Computed values

At the r2SCAN level, Sr2LaNbN4 (space group Pmn21) (at 600 K) shows a frequency below which heat is carried (50%) of 47 cm-1 and a frequency below which heat is carried (90%) of 134 cm-1.